DFT results

Ba2BiO2SbTe3 [Cm, no. 8] by r²SCAN => hole mass (harmonic mean over directions) 0.295 m_e
CdMgTe2 [R3m, no. 160] by PBEsol => hole mass (harmonic mean over directions) 0.259 m_e
Al2Ga3InN6 [C222, no. 21] by WC => hole mass (harmonic mean over directions) 0.425 m_e
Rb2TlLuCl6 [P4/mmm] by r²SCAN => hole mass (harmonic mean over directions) 0.260 m_e
Ca3Ni2O6 [R-3c, no. 167] by r²SCAN (remark: doubtful) => hole mass (harmonic mean over directions) 3.779 m_e
silicon diselenide [P6_322, no. 182] by r²SCAN => hole mass (harmonic mean over directions) 0.763 m_e
CdPb4S4Te [I4/m, no. 87], -0.5% [100] uniaxial strain by r²SCAN (remark: doubtful) => hole mass (harmonic mean over directions) 0.390 m_e
zinc-blende beryllium sulfide [F-43m, no. 216], -1% (001) biaxial strain by PBEsol+D3(BJ) => hole mass (harmonic mean over directions) 0.458 m_e, energy relative to the unstrained cell 1.738 meV/atom, mean in-plane stress, positive in tension -1.814 GPa
α-tetrathiafulvalene (C6H4S4) [P2_1/c, no. 14], +1% (001) biaxial strain by rVV10 => hole mass (harmonic mean over directions) 2.220 m_e
Mg2O5Y2 [P6_3/mmc, no. 194], at the lattice parameters of Mg2Sc2O5 by SCAN (remark: doubtful) => hole mass (harmonic mean over directions) 1.396 m_e
ZrSnPtS6 [P3m1] by revTPSS => hole mass (harmonic mean over directions) 1.697 m_e
Pb4SSe2Te [R3m, no. 160] by HSE06 (remark: doubtful) => hole mass (harmonic mean over directions) 0.135 m_e
Al5InP6 [C222, no. 21], -2.25% (001) biaxial strain by LDA => hole mass (harmonic mean over directions) 0.329 m_e
Al5As4InP2 [P3m1, no. 156], P = 1 GPa by LDA => hole mass (harmonic mean over directions) 0.269 m_e
tungsten oxytetrabromide [I4, no. 79], -1.5% (001) biaxial strain by rev-vdW-DF2 => hole mass (harmonic mean over directions) 0.643 m_e, energy relative to the unstrained cell 1.382 meV/atom, mean in-plane stress, positive in tension -0.469 GPa
CsSbTe2 [R3m, no. 160], under +1.2% shear between [0001] and [11-20] by HSE06 (remark: doubtful) => hole mass (harmonic mean over directions) 1.313 m_e
PbZn3Se2Te2 [Pmm2], on the lattice of CdZn3Se2Te2 by PBEsol (remark: doubtful) => hole mass (harmonic mean over directions) 0.349 m_e
AlAsHf2Ni2 [I-42d, no. 122], uniaxial ε_[001] = +2%, ε⊥ = 0 by r²SCAN+rVV10 (remark: doubtful) => hole mass (harmonic mean over directions) 0.648 m_e
F6TlV [R-3, no. 148] by r²SCAN => hole mass (harmonic mean over directions) 1.248 m_e, shear modulus (Hill average) 5.13 GPa, Young's modulus (Hill average) 13.55 GPa, elastic constant C11 22.56 GPa, elastic constant C12 10.77 GPa
lithium uranate [I4/mmm, no. 139] by r²SCAN => hole mass (harmonic mean over directions) 3.326 m_e
Ag3InP2O8 [C2/m], -1.5% biaxial strain in the (001) plane by r²SCAN (remark: doubtful) => hole mass (harmonic mean over directions) 3.593 m_e
pyrochlore-type lanthanum zirconate, +1.2% (111) biaxial strain by PBEsol (remark: doubtful) => hole mass (harmonic mean over directions) 0.802 m_e
dolomite (C2CaMgO6), +0.8% [11-20] uniaxial strain by PBEsol (remark: doubtful: two programs disagree under PBEsol) => hole mass (harmonic mean over directions) 3.900 m_e
CdSe2Te2Zn3 [Pmm2, no. 25] by TASK => hole mass (harmonic mean over directions) 0.337 m_e
Hg3Se5TeZn3 [P3m1, no. 156] by HLE16 => hole mass (harmonic mean over directions) 0.282 m_e
C14H18Br2At2N2 [P-1], at 1.5 GPa by HSE06 (remark: doubtful) => hole mass (harmonic mean over directions) 2.145 m_e
wolframite indium tantalate [P2/c, no. 13] by mBJ => hole mass (harmonic mean over directions) 2.411 m_e
orthorhombic perovskite GaO3Y by r²SCAN => hole mass (harmonic mean over directions) 1.214 m_e
rhombohedral lanthanum aluminate [R-3c, no. 167], under +1.2% shear between [1-100] and [11-20] by HSE06 (remark: doubtful) => hole mass (harmonic mean over directions) 1.465 m_e
strontium hafnium sulfide [R-3, no. 148] by vdW-DF2 => hole mass (harmonic mean over directions) 0.633 m_e
AgAs2Sc3Te2 [P-4m2, no. 115] by optPBE-vdW => hole mass (harmonic mean over directions) 1.472 m_e
GeO2S2Sr2 [C2/m, no. 12] by PBEsol+D3 (remark: doubtful) => hole mass (harmonic mean over directions) 1.122 m_e